Simulation summary

| formula | case | functional | remark | result |
|---|---|---|---|---|
| restructured a-Al<sub>2</sub>O<sub>3</sub> with OH groups after adsorption of 3.6 HF molecules per nm² | 1.11 nm² cell | r2SCAN+rVV10 | a rebuilt layer, which a real surface needn't reach; from a provisional projection; one patch of a glass that a learned potential made | mean F-Al ICOHP (added F bonded to 1 Al) -6.90 eV; mean F-Al bond order ICOBI (added F bonded to 1 Al) 0.54 |
| initially bare Al(111), after adsorbing 29.0 F per nm² | 0.83 nm² cell | r2SCAN+rVV10 | a rebuilt layer, which a real surface needn't reach; from a provisional projection | mean F-Al ICOHP (added F bonded to 2 Al, with at least one of those over 0.6 Å above it) -5.08 eV; mean F-Al bond order ICOBI (added F bonded to 2 Al, with at least one of those over 0.6 Å above it) 0.37 |
| AlN(10-10), with one NH2 on each top Al and one H on each top N, after adsorbing 6.5 HF per nm² | 0.93 nm² cell | r2SCAN+rVV10 | from a provisional projection | mean F-Al ICOHP (added F bonded to 1 Al) -7.46 eV; mean F-Al bond order ICOBI (added F bonded to 1 Al) 0.58 |